- tetragonal NiPdAu2In8 (I4/mmm), with the lattice vectors of NiPdAu2Sn8: MACE-MPA-0 (machine-learned potential) lowest zone-center optical phonon frequency (negative if imaginary) 50.40 cm^-1
- tetragonal Nb4TiMo3 (P4/mmm): PET-MAD-S 1.6 (machine-learned potential) bulk modulus 136 GPa